Crystal  Space group  System  Method  Remark  Result  measured
Sn$_{4}$MgS$_{5}$  I4/m  -  HSE  -  E$_{f}$ -0.56 eV atom⁻¹  -
NCl  P-1  -  rev-vdW-DF2  doubtful  unit cell dimension a 3.748 angstrom; lattice parameter b 5.056 angstrom; lattice parameter c 5.249 angstrom  -
Al$_{3}$Mo  P6$_{3}$/mmc  -  MACE-MPA-0 (machine-learned potential)  -  minimum optical phonon frequency ω$_{min}$ at the Γ point (imaginary modes negative) -121.6 cm^-1  -
K$_{5}$H$_{4}$F  R-3m  -  DFT-LDA  -  E$_{f}$ -0.84 eV atom⁻¹  -
CdGeI$_{4}$  C2/m  -  LDA (VWN)  -  computed min. direct gap 2.113 eV  -
ordered Ge$_{0.5}$Sn$_{0.5}$Hf$_{2}$C$_{2}$  I-4  -  WC  doubtful: it includes the strain energy of another functional's geometry  E$_{f}$ 0.07 eV atom⁻¹  -
ZnSc$_{2}$Sb$_{4}$  P-4m2  +1.6% biaxial strain in the (001) plane  PET-MAD-S 1.6 (machine-learned potential)  -  strain energy per atom 3.905 meV/atom; mean in-plane stress (negative in compression) 1.619 GPa  -
BiSeBr  P63mc  -  vdW-DF3-opt2  -  mean atomic volume 31.4 Å^3/atom  -
Cu$_{3}$Cr  I4/mmm  -  PBEsol+SOC  -  near-Fermi-level density of states (DOS, window half-width ≈ 0.4 eV) 0.379 states/eV per atom; maximum site-projected spin moment 3.233 μB; largest single-atom μ$_{orb}$ (magnitude) 0.013 μB  -
Co$_{2}$Nb  P6$_{3}$/mmc  +1.6% biaxial strain in the (0001) plane  HISS  -  computed band gap 0.00 eV  unstrained Co2Nb (MgCu2 type, Fd-3m): band gap = 0 eV (a metal, no gap)
TaLuN$_{2}$O  P4mm  at 10 GPa  MACE-MPA-0 (machine-learned potential)  -  K$_{0}$ 144 GPa  -
Sr3Ru2O7  I4/mmm  -  GGA-PBEsol  -  near-Fermi-level density of states (DOS, window half-width ≈ 0.4 eV) 0.473 states/eV per atom; spin polarisation near the Fermi level -14.11 %; maximum site-projected spin moment 0.994 μB  -
BiScPb$_{2}$O$_{6}$  R-3  +1.5% uniaxial strain along [0001]  r²SCAN  -  strain energy per atom 1.144 meV/atom; uniaxial tensile stress (negative in compression) 2.031 GPa  -
Sn$_{2}$CuAg$_{3}$  Amm2  -  SevenNet-l3i5 (machine-learned potential)  -  minimum optical phonon frequency ω$_{min}$ at the Γ point (imaginary modes negative) 22.68 cm^-1  -
MoPtO$_{4}$  P2/c  -  GGA-PBEsol  -  mean atomic volume 10.9 Å^3/atom  -
TaLaSr$_{2}$O$_{6}$  R-3  -  HSE  -  single-crystal elastic constant C33 196.1 GPa; single-crystal elastic constant C44 43.66 GPa; ν$_{H}$ 0.325; speed of sound (longitudinal, polycrystalline) 5.570 km s⁻¹; polycrystalline shear wave velocity 2.839 km s⁻¹; Debye temperature Θ$_{D}$ from the average sound velocity 382.3 K  -